GaSb (F-43m), primary Ga recoil, bonded to 4 Sb, 144-atom cell at 0 K, kicked along [-1 1 0.2], 43° from pointing at a bonded neighbour, on a line that passes 0.6 Å from the Ga atom 4.3 Å ahead | PBEsol molecular dynamics (remark: not checked against measurements) | threshold displacement energy (for any lasting damage) 6.61 eV
InGaZnO4, primary O recoil, layered, Ga/Zn-ordered structure, axes b < a < c, bonded to 2 Ga and 2 Zn, 182-atom cell at 0 K, kicked about 3° off [010], 33° from pointing at a bonded neighbour, on a line that passes 0.2 Å from the O atom 3.3 Å ahead | r²SCAN molecular dynamics (remark: this method missed its lab check in oxides; may be off, as a trajectory didn't conserve energy well; may depend on the k-points and the cell's size) | threshold displacement energy (for any lasting damage) 16.4 eV | threshold displacement energy (for a Frenkel pair, not necessarily of the struck atom) 16.4 eV
GaP (F-43m), primary P recoil, bonded to 4 Ga, 144-atom cell at 0 K, kicked along [0.17 -1 0.01], 48° from pointing at a bonded neighbour, on a line that passes 1.6 Å from the Ga atom 4.2 Å ahead | r²SCAN molecular dynamics (remark: not checked against measurements) | threshold displacement energy (for any lasting damage) 16.4 eV | threshold displacement energy (for a Frenkel pair, not necessarily of the struck atom) 16.4 eV
AlSb (F-43m), primary Sb recoil, bonded to 4 Al, 144-atom cell at 0 K, kicked about 3° off [-1-1-1], 3° from pointing at a bonded neighbour, on a line that passes 0.1 Å from the Al atom 2.7 Å ahead | r²SCAN molecular dynamics (remark: not checked against measurements; the damage lies in a narrow window, as a stronger kick left none) | threshold displacement energy (for any lasting damage) 10.4 eV | threshold displacement energy (for a Frenkel pair, not necessarily of the struck atom) 10.4 eV